Crystal	System	Functional	Remark	Activation barrier (from the adsorbed state) [eV]
AlN(0001) with 0.75 ML NH2 + 0.25 ML NH3 on the surface Al atoms	reaction N-H* + MoF6 → N-MoF5* + HF, supercell area of 1.00 nm²	rev-vdW-DF2//r2SCAN+rVV10	r2SCAN+rVV10 missed its lab check on barriers; a lower path may exist; a proton moves first, over the path's highest saddle; includes a surface proton's move; other bonds change too; the polar slab has an unscreened field	0.42